Calculated properties

When Co at the symmetric (11-22)[1-100] tilt GB in Ru (hcp) (substituting for Ru, 4.23 solute atoms per nm²) is calculated with DFT (PBEsol) (remark: the functionals differ on the solute's moment), the m_Co, magnetic moment of the Co solute is 0.00 μ_B.